DFT results

At the r2SCAN meta-GGA level, LaMg4Ag5 (P4/mmm) shows a bulk modulus of 65 GPa.

At the r2SCAN meta-GGA level, Zr8C3ON4 (R-3m, No. 166) shows a formation energy of -1.74 eV per atom.

At the r2SCAN meta-GGA level, the thallium zirconium tungsten oxide Tl2ZrW3O12 (C2, No. 5) shows a mean Bader charge (Tl) of 0.86 e, a mean Bader charge (Zr) of 2.72 e, a mean Bader charge (W) of 3.13 e and a mean Bader charge (O) of -1.15 e.

According to r2SCAN meta-GGA, intermetallic Ba2Mg16Al (R3m, No. 160) has a resistivity times mean free path along worst axis of 29.5 ×10⁻¹⁶ Ω m².

According to r2SCAN meta-GGA, intermetallic BaMg11Zn (C2/m, No. 12) has a bulk modulus of 36 GPa.

According to r2SCAN meta-GGA, the yttrium magnesium carbide Y3MgC4 (Immm, No. 71) has a permittivity at 633 nm (ε1) of -0.74 and a permittivity at 633 nm (ε2) of 12.

According to r2SCAN meta-GGA, the nickel zinc boride Ni20Zn3B6 (Fm-3m, No. 225) has an elastic constant (C11) of 347 GPa, an elastic constant (C12) of 176 GPa and an elastic constant (C44) of 94.1 GPa.

At the r²SCAN+rVV10 level, Fr5H3I2 (C2/m) shows a calculated least direct gap of 2.84 eV, a calculated band gap with spin-orbit coupling of 2.83 eV and a calculated least direct gap with spin-orbit coupling of 2.83 eV.

At the r²SCAN+rVV10 shifted to the HSE06 gap level, C14H14AgN5O3 (P2/c, No. 13) shows a refractive index at long wavelengths of 1.84, an electronic permittivity of 3.39, a refractive index at 589 nm of 1.93, a birefringence at long wavelengths of 0.248, a birefringence at 589 nm of 0.313 and a Abbe number of 11.

According to r²SCAN+rVV10, CdBeTe2 (Cm) has an elastic constant (C46) of 6.0 GPa.

At the r2SCAN meta-GGA level, intermetallic Mg2NiPd (P4/mmm, No. 123) shows a permittivity at 633 nm (ε1) of -6.8 and a permittivity at 633 nm (ε2) of 11.

According to r2SCAN meta-GGA, EuCoGeN (P4/nmm) has a nearest neighbours (Ge–N) of 1.87 Å, a nearest neighbours (Co–Ge) of 2.29 Å and a nearest neighbours (Eu–N) of 2.38 Å.